Simulation summary

Compound & Space group & Case & Theory & Remark & Result \\
\hline
m-hafnium oxide & - & barium–titanium complex (Ba_{Hf}–Ti_{Hf}), charge -1, spin 1/2, about C1 symmetry, nucleus: Hf with 7 O at 2.04 to 2.20 Å, 2.15 Å from the atom with the most spin & HSE06 & this charge is never the stable one & N↑ − N↓ in the atom's Voronoi cell -0.007 electrons; integrated p spin density inside the atomic PAW sphere -0.001 electrons; d-orbital spin population in the atom's PAW sphere -0.006 electrons \\
4H-SiC & P63mc & Mg on Si's site next to Sc on Si's site, 4H polytype, charge +1, spin 2, on the hexagonal site of Si and the quasi-cubic site of Si, about Cs symmetry, nucleus: Sc with 5 C at 2.09 to 2.87 Å, part of the defect, 2.16 Å from the atom with the most spin & HSE06 & the ground state is unsure & N↑ − N↓ in the atom's Voronoi cell 0.133 electrons; s-orbital spin population in the atom's PAW sphere 0.008 electrons; integrated p spin density inside the atomic PAW sphere 0.038 electrons; d-orbital spin population in the atom's PAW sphere 0.121 electrons \\
monoclinic zirconia & P21/c & hafnium–tantalum complex (Hf_{Zr}–Ta_{Zr}), charge 0, spin 1/2, about C1 symmetry, nucleus: Zr with 7 O at 2.05 to 2.29 Å, 3.44 Å from the atom with the most spin & DD-PBE0 on HSE06 geometries & - & N↑ − N↓ in the atom's Voronoi cell 0.013 electrons \\
ordered Hf0.5Zr0.5O2 & Pc & aluminum–fluorine complex (Al_{Hf}–F_{O}), polar orthorhombic phase, Hf and Zr in alternate (001) planes, charge -1, spin 1/2, on the O site with 2 Hf and 1 Zr at a mean 2.11 Å, about C1 symmetry, nucleus: F with 1 Al at 1.93 Å, 1 Hf at 2.40 Å and 1 Zr at 2.56 Å, part of the defect, 2.56 Å from the atom with the most spin & HSE06 & - & N↑ − N↓ in the atom's Voronoi cell 0.010 electrons; s-orbital spin population in the atom's PAW sphere 0.001 electrons; integrated p spin density inside the atomic PAW sphere 0.001 electrons \\
silicon-I & - & bismuth–carbon complex (Bi_{Si}–C_{Si}), charge 0, spin 1/2, about C3v symmetry, nucleus: Si with 4 Si at 2.35 to 2.36 Å, 9.35 Å from the atom with the most spin, mean of 3 alike & PBEsol on HSE06 geometries & - & N↑ − N↓ in the atom's Voronoi cell 0.004 electrons \\
zinc-blende gallium phosphide & F-43m & tellurium–vacancy complex (Te_{P}–v_{Ga}), charge +1, spin 3/2, about C3v symmetry, nucleus: P with 4 Ga at 2.35 to 2.38 Å, 6.68 Å from the atom with the most spin, mean of 3 alike & HSE06 & the ground state is unsure & N↑ − N↓ in the atom's Voronoi cell 0.012 electrons; s-orbital spin population in the atom's PAW sphere 0.001 electrons; integrated p spin density inside the atomic PAW sphere 0.007 electrons \\